{"compound": "aqueous conversion of [MoO2(C6H4O2)2]²⁻ (distorted octahedral, singlet, ligand bound by 4 phenolic O) to [MoO2(C6H4O2)(C6H5O2)(OH)]²⁻ (octahedral, singlet, ligand bound by 3 phenolic O, protonated at phenolic O)", "system": "balanced by liquid water; ligand, in any protonation state: catecholate", "method": "ωB97M-V/SMD//B3LYP-D4 with no outer waters", "remark": "not checked against measurements", "standard Gibbs energy change (ΔG°, 25 °C) [kJ/mol]": 31.5}
{"compound": "trigonal Ta2C", "space_group": "P-3m1", "system": "vacancy-assisted rhodium migration, substitutional on the Ta site, paired with V_Ta", "method": "r2SCAN meta-GGA", "magnetic moment of the rhodium atom in the minimum-energy configuration [μ_B]": 0, "relaxation volume Ω_rel of the lowest-energy state [Å3]": -5.2, "closest Rh-C contact in the lowest-energy structure [angstrom]": 2.18}
{"compound": "wurtzite GaN", "system": "V_Ga-Sn_Ga complex, charge +1, spin 3/2, about Cs symmetry, nucleus: Ga with 4 N at 1.93 to 1.95 Å, 1.93 Å from the atom with the most spin, mean of 2 alike, the lower in isotropic coupling's size of 2 such", "method": "PBEsol on HSE06 geometries", "remark": "the ground state is unsure", "⁶⁹Ga nuclear quadrupole coupling eQV_zz/h [MHz]": 10.3, "spin-up minus spin-down electron count in the atom's Voronoi cell [electrons]": -0.002}
{"compound": "amorphous Ga-Zn oxide (Ga:Zn = 1:2)", "system": "Zn atom (bonded to 4 O; 3.67 Å from the defect) at an O vacancy holding one H (charge +1; as H on metal; the missing O was bonded to 1 Ga and 3 Zn; nearest metals Ga at 1.7 Å, Zn at 2.2 Å, Zn at 2.3 Å, Zn at 2.6 Å and Zn at 3.4 Å)", "method": "LAK on r2SCAN geometries", "remark": "such values missed their lab check; a learned potential made the glass", "⁶⁷Zn quadrupolar coupling constant C_Q [MHz]": -11.4}
{"compound": "bilayer of α-In2Se3-type In2S3 (fourfold side down) on α-In2Se3-type In2S3 (fourfold side up) midway between AcBbA BcCaB and AcBbA CaAbC stacking", "system": "biaxially strained by +4%, stacking written from the bottom layer up, anion sites capitalized", "method": "HSE06-D3(BJ) on r2SCAN+rVV10 geometries", "remark": "not checked against measurements; sensitive to the layer spacing, which this method didn't relax", "stacking energy relative to AcBbA BcCaB [meV per unit cell]": 38.71}
{"compound": "hydroxylated anatase TiO2(001) at a terminal OH coverage of 4.7 nm⁻²", "system": "surface Ti atom (bonded to 5 O, and to N of the adsorbate; 1.5 Å below the adsorbate-free surface's top heavy atom) beside intact adsorbed SiMe2(NMe2)2, coverage = 0.78/nm2", "method": "r2SCAN ΔSCF on r2SCAN+rVV10 geometries", "remark": "its lab check passed, but had no case like this; the real surface's full reconstruction is left out; at best metastable, as a reacted form is lower; less sure for a transition metal in a compound", "initial-state term of ΔEB(Ti 2p3/2) relative to the substrate line [eV]": -0.19}
{"compound": "amorphous phase of In2O3", "system": "one H2 molecule, at the minimum-energy site of one simulation cell, centre 2.08 Å from the closest atom of the guest-free glass, closest contact H···O = 1.89 Å", "method": "PBE0-D3(BJ) on r2SCAN+rVV10 geometries", "remark": "not checked against measurements; a learned potential made the glass; for the intact gas, which may also react with the glass", "incorporation energy E_inc (free-gas reference, negative means bound) [eV]": 0.29}
{"compound": "Mo(CH2CHCH2)4 adsorbed on the Mo(110) surface precovered with 9.1 × 10^14 O atoms/cm²", "system": "in-plane cell area 1.75 nm²", "method": "optB88-vdW//rev-vdW-DF2", "remark": "the same calculation in rev-vdW-DF2 missed its lab check on clean surfaces; it binds differently on the clean surface", "adsorption energy difference from the bare surface (positive if weaker) [eV]": 0.77}
{"compound": "a-InGaO (In:Ga = 1:5)", "system": "Ga atom (with a share of the trapped electrons; neighbours O at 1.87, 1.91 and 1.96 Å; nearest metal Ga at 2.66 Å; 1.73 Å from the defect) at an O vacancy (charge 0; the missing O was bonded to 1 In and 2 Ga; nearest metals Ga at 1.5 Å, Ga at 1.7 Å, In at 2.2 Å, Ga at 3.5 Å and Ga at 3.6 Å)", "method": "r2SCAN meta-GGA", "remark": "a learned potential made the glass", "increase in s-electron count within the atomic sphere relative to the same atom without the defect": 0.06}
{"compound": "a Ga dangling bond (backed by three N) with Mg in place of the Ga near the interface of SiO2 on the polar faces of Al0.25Ga0.75N", "system": "0.6 Å into the Al0.25Ga0.75N from interface 1, the metal face, (0001), of Al0.25Ga0.75N against SiO2", "method": "HISS", "remark": "one site in one model; a hybrid's energy for a metal is a doubtful reference; not checked against measurements", "passivation reaction energy (negative if exothermic) exchanging atoms with hcp Mg and α-Ga (Fermi level at mid-gap of Al0.25Ga0.75N) [eV]": -0.93}
{"compound": "NiF2(110) slab", "system": "reaction Ni(OCH3)* + F* + CH3OH(g) → Ni(OCH3)2* + HF(g) at a top Ni atom (originally bonded to 5 F), surface area of 1.20 nm² per cell", "method": "HSE06-D3(BJ)//r2SCAN+rVV10", "remark": "not checked against measurements", "reaction energy ΔE for taking up the ligand [eV]": 0.22}
{"compound": "aqueous conversion of [InI2(H2O)4]⁺ (distorted octahedral, singlet) to [InI2(H2O)3]⁺ (trigonal bipyramidal, singlet)", "system": "reaction balanced with liquid water", "method": "ωB97M-V/SMD//B3LYP-D4 with no outer waters", "remark": "not checked against measurements", "standard Gibbs energy change (ΔG°, 25 °C) [kJ/mol]": 10.5}
{"compound": "one Pt interstitial in FSG (SiOF) with 7% F", "system": "net charge 0, mean of per-cell minimum-energy sites", "method": "r2SCAN+rVV10 on r2SCAN geometries", "remark": "not checked against measurements; the glass is a bond-switching model", "E_sol vs. bulk Pt [eV]": 3.70, "incorporation energy relative to an isolated Pt atom [eV]": -2.41}
{"compound": "amorphous Ta2O5 bearing 4.7 OH groups per square nanometer", "system": "Al atom (in CH3AlCl; bonded to C and Cl, and to 3 O of the surface) of the adsorbed product of the step O-H* + AlMe2Cl → O-AlMeCl* + CH4, coverage = 0.79/nm2", "method": "r2SCAN on r2SCAN+rVV10 geometries", "remark": "one small patch, and a learned potential made the glass; the surface is metastable, as it has a lower form; the product may have lower forms", "Q_Bader of Al (ground state) [e]": 2.42, "atoms-in-molecules (AIM) charge on Al with the core vacancy present and its charge counted [e]": 2.67, "adsorbate's uptake of Bader electrons in response to core ionisation (overstates the charge transfer)": 0.30}
{"compound": "a-GaZnO (Ga:Zn = 5:1)", "system": "O atom (bonded to 3 Ga; 3.62 Å from the defect) at an O vacancy (charge 0; the missing O was bonded to 2 Ga and 1 Zn; nearest metals Ga at 1.3 Å, Zn at 1.8 Å, Ga at 2.4 Å, Ga at 2.9 Å and Zn at 3.5 Å)", "method": "r2SCAN meta-GGA", "remark": "such values missed their lab check; a learned potential made the glass", "¹⁷O C_Q [MHz]": 4.55, "asymmetry parameter η of the electric field gradient tensor": 0.22}
{"compound": "antiferrodistortive SrTiO3", "system": "Na_Sr-Na_Sr complex, charge -1, spin 1/2, about C1 symmetry, nucleus: O with 2 Ti at 2.07 Å and 2 Sr at 2.75 to 2.79 Å, with the most spin", "method": "HSE06 hybrid DFT", "remark": "this charge is never the stable one; some of the distortion may be the host's own", "oxygen-17 hyperfine interaction tensor eigenvalue closest to zero [MHz]": 70.5, "¹⁷O HFC principal value Aii (second largest in magnitude) [MHz]": 70.6, "oxygen-17 hyperfine interaction tensor eigenvalue farthest from zero [MHz]": -267, "core-polarisation term of the isotropic ¹⁷O HFCC [MHz]": 96.9}